Calculated properties

With PBEsol, we obtain for V_O^{×} (next to 1 Ta) in monoclinic FeTa2O6 [No. 12] (36-atom cell) a net spin moment of the cell of 14 μB and a largest spin moment on one atom of 3.385 μB.